Computed values

1. (114)-oriented tetragonal molybdenum monoboride surface: DFT-r2SCAN work function 4.47 eV
2. (110)-oriented B2 CoFe surface [Pm-3m, #221]: DFT-r2SCAN work function 4.92 eV
3. (0001)-oriented hexagonal SnTi2 surface [P63/mmc, #194]: DFT-r2SCAN work function 3.51 eV
4. (101)-oriented orthorhombic dihafnium silicide surface [Fddd, #70]: DFT-r2SCAN work function 4.19 eV
5. YCoSi [P4/nmm], (001) surface: DFT-r2SCAN work function 2.55 eV
6. (210)-oriented tetragonal iron mononitride surface [P42/mmc, #131]: DFT-r2SCAN work function 5.35 eV
7. (001)-oriented orthorhombic Au2CuY surface [Pmmn, #59]: r²SCAN+rVV10 work function 4.19 eV
8. (100)-oriented monoclinic antimony arsenide surface [C2/m, #12]: r²SCAN+rVV10 work function 4.25 eV
9. (001)-oriented orthorhombic Os8TaC surface [Cmcm, #63]: DFT-r2SCAN work function 5.08 eV
10. (201)-oriented orthorhombic Co3Mn2VB3 surface [Pmma, #51]: DFT-r2SCAN work function 4.35 eV
11. (011)-oriented orthorhombic Ga2Pt3As surface [Pnma, #62]: DFT-r2SCAN work function 4.86 eV
12. (01-15)-oriented rhombohedral Ru3La2Ge surface [R-3m, #166]: DFT-PBEsol work function 3.17 eV
13. (201)-oriented monoclinic NiTcSi2 surface [P21, #4], no spin: DFT-r2SCAN work function 4.93 eV
14. (11-20)-oriented hexagonal BeCo2Ge surface [P-6m2, #187]: DFT-r2SCAN work function 4.53 eV
15. Fe6SiB [P21/m], (110) surface: DFT-r2SCAN work function 4.65 eV
16. (111)-oriented tetragonal Mn6VNb surface [P4/mmm, #123]: DFT-r2SCAN work function 3.90 eV
17. (010)-oriented orthorhombic CoMnB surface [Pnma, #62]: DFT-r2SCAN work function 4.12 eV
18. (041)-oriented orthorhombic Co4YSi surface [Cmmm, #65]: DFT-r2SCAN work function 3.95 eV
19. (010)-oriented orthorhombic Pd5CoSi3 surface [Amm2, #38], no spin: DFT-PBEsol work function 4.85 eV
20. (110)-oriented monoclinic LaSbS surface [P21/m, #11]: r²SCAN+rVV10 work function 3.90 eV
21. (210)-oriented cubic Ir3ScB surface [Pm-3m, #221]: DFT-r2SCAN work function 4.48 eV
22. (103)-oriented tetragonal BeCuCo surface [P4/mmm, #123]: DFT-PBEsol work function 5.08 eV
23. (211)-oriented A15 triniobium aluminide surface [Pm-3n, #223]: DFT-r2SCAN work function 3.91 eV
24. TiMoCo2Si2 [I-42d], (110) surface, no spin: r²SCAN+rVV10 work function 4.47 eV
25. (111)-oriented cubic Pd3Se4 surface [Fd-3m, #227]: DFT-r2SCAN work function 4.99 eV
26. Co2B [I4/mcm], (101) surface: DFT-r2SCAN work function 4.41 eV
27. (001)-oriented orthorhombic PbCo4FeY12 surface [Immm, #71]: DFT-r2SCAN work function 3.00 eV
28. Ti4O [Cmce], (221) surface: DFT-PBEsol work function 3.95 eV
29. (11-20)-oriented hexagonal AlFe3Nb2 surface [P63/mmc, #194]: DFT-r2SCAN work function 4.18 eV
30. (102)-oriented tetragonal Pd3Ni2 surface [P4/nmm, #129]: DFT-PBEsol work function 4.93 eV
31. (001)-oriented monoclinic Al2Mn surface [C2/c, #15]: DFT-r2SCAN work function 4.22 eV
32. (0001)-oriented rhombohedral Pb2CdAs2 surface [R-3m, #166]: r²SCAN+rVV10 work function 3.86 eV